crystal, system, method, remark, direction-averaged optical permittivity
"ZrO2, tetragonal, S.G. P42/nmc, 6.25% of cation sites occupied by Ge", "clamped to the polar phase's (001) plane at -1% biaxial strain, in its own lowest orientation, one quasi-random Zr30Ge2O64 cell", r2SCAN+rVV10, not checked against measurements, 5.02
"monoclinic HfO2, space group P21/c, doped with beryllium (9.38% of cation sites) and containing 4.69% compensating oxygen vacancies", "stress-free, one quasi-random Hf29Be3O61 cell", PBEsol, not checked against measurements, 4.68